DFT results

- Al6P5As (space group P-4m2): rSCAN calculated band-gap energy 1.76 eV
- BiHgRbBr3Cl3 (space group P1): LDA (remark: doubtful: it includes the strain energy of another functional's geometry) enthalpy of formation -1.19 eV/atom
- AgAl2O3Br (space group Cm): optB88-vdW effective mass of electrons 0.31 m0
- Sr2Ru4Ge2AsP (space group Amm2), -1% biaxial strain in the (100) plane: r2SCAN average volume per atom 18.6 Å^3/atom
- Ga3Al4P6Bi (space group R3m): PBEsol stiffness matrix element C33 140.3 GPa, stiffness matrix element C44 23.50 GPa, polycrystalline Poisson's ratio ν (Hill average) 0.320, longitudinal wave speed cL in a polycrystal 5.490 km s⁻¹, polycrystalline transverse sound velocity 2.824 km s⁻¹, Debye temperature derived from elastic moduli 338.1 K
- SnHf3O8 (space group I-42m), +1.2% (001) biaxial strain: PBEsol average volume per atom 11.3 Å^3/atom
- Zn2HgSeTe2 (space group Imm2), +1% [010] uniaxial strain: HSE06 (remark: without LO-TO splitting) maximum zone-center phonon frequency (no LO-TO splitting) 193 cm⁻¹
- CuIr2Ba (space group R3m), biaxially strained by -3.6% in the (0001) plane, cell otherwise fixed: PET-OMat-S (machine-learned potential) strain energy Es 66.58 meV/atom, ⟨σ∥⟩ (tension positive) -13.53 GPa
- VLiF6 (space group C2/m), -2.4% [001] uniaxial strain: r2SCAN+D3(BJ) average volume per atom 12.0 Å^3/atom
- InAlCd4Sr2Si2 (space group C2), under 1.5 GPa pressure: r2SCAN+D4 electronic density of states near the Fermi level (within about 0.2 eV) 0.210 states/eV per atom
- Zn3MgSe2Te2 (space group P3m1): GW (G0W0 from r2SCAN) calculated smallest direct gap 2.025 eV
- BaCaGeBi (space group Pmmm): PBEsol calculated band-gap energy 0.00 eV
- Sr3SeTe2 (space group P-3m1): r2SCAN enthalpy of formation -2.14 eV/atom
- HfZrAu2 (space group P4mm): r2SCAN (remark: without LO-TO splitting) maximum zone-center phonon frequency (no LO-TO splitting) 199 cm⁻¹
- Y2C3N6 (space group C2/m), biaxially strained by -4.5% in the (001) plane, cell otherwise fixed: LDA calculated band-gap energy 2.17 eV
- BeMg2Se3 (space group Cc): MACE-MPA-0 (machine-learned potential) (remark: without LO-TO splitting) maximum zone-center phonon frequency (no LO-TO splitting) 466 cm⁻¹